Simulation summary

aqueous [Ba(NO3)(OH)(H2O)7], roughly tricapped trigonal prismatic, singlet, ligand bound by 1 O; ligand, in any protonation state: nitrate
functional: ωB97M-V/SMD//B3LYP-D4 with no outer waters
WBI(Ba–O_ligand): 0.06
Ba–H₂O Wiberg bond order (highest value): 0.04